Calculated properties

Mo6AlSi [P4/mmm], on the lattice of Fe6AlSi by DFT (LDA) -> DOS within ~0.2 eV of E$_{F}$ 0.680 states/eV per atom
TiCoCu [P4/nmm] by vdW-DF-cx -> DOS within ~0.2 eV of E$_{F}$ 0.817 states/eV per atom, electron spin polarization in an energy window around E$_{F}$ -31.59 %, maximum atom-resolved spin moment 0.491 μB
PtCu$_{6}$In [P-6m2], at 2.5 GPa by BEEF-vdW -> DOS within ~0.2 eV of E$_{F}$ 0.342 states/eV per atom
La$_{5}$PSb$_{4}$ [I4/mmm], +1.2% biaxial strain in the (001) plane by DFT-r2SCAN -> DOS within ~0.2 eV of E$_{F}$ 0.069 states/eV per atom, strain energy E$_{s}$ 4.252 meV per atom, ⟨σ$_{∥}$⟩ (tension positive) 1.641 GPa
Ni$_{3}$Sb$_{4}$ [C2/m], at 7.5 GPa by MVS -> DOS within ~0.2 eV of E$_{F}$ 0.457 states/eV per atom
Sc$_{4}$As$_{2}$SbSe [P2/m], +1.2% biaxial strain in the (001) plane by DFT-r2SCAN -> DOS within ~0.2 eV of E$_{F}$ 0.289 states/eV per atom, strain energy E$_{s}$ 2.888 meV per atom, ⟨σ$_{∥}$⟩ (tension positive) 1.814 GPa
HfWCSi [R3m] by DFT-PBEsol -> DOS within ~0.2 eV of E$_{F}$ 0.421 states/eV per atom, average band velocity magnitude at E$_{F}$ 3.866 10⁵ m/s
NbMoInC [P-3m1] by DFT-r2SCAN -> DOS within ~0.2 eV of E$_{F}$ 0.502 states/eV per atom, Voigt–Reuss–Hill shear modulus 94.22 GPa, Hill Young's modulus E$_{H}$ 238.9 GPa, elastic tensor component C$_{11}$ 279.6 GPa, elastic tensor component C$_{12}$ 87.50 GPa, elastic tensor component C$_{13}$ 131.0 GPa
Sc$_{3}$HfCd$_{4}$ [P4/mmm], on the lattice of Sc3HfZn4 by r²SCAN+SOC (remark: doubtful: the average over energy may be far from the value at the Fermi level itself, and can even change the other way) -> DOS within ~0.2 eV of E$_{F}$ 0.891 states/eV per atom
WCoRu3 [Cm] by vdW-DF3-opt1 -> DOS within ~0.2 eV of E$_{F}$ 0.989 states/eV per atom
In$_{4}$BN$_{4}$As [R3m] by r²SCAN+rVV10 -> DOS within ~0.2 eV of E$_{F}$ 0.155 states/eV per atom
La$_{2}$Ag$_{3}$Pd [Pmm2] by BEEF-vdW -> DOS within ~0.2 eV of E$_{F}$ 0.819 states/eV per atom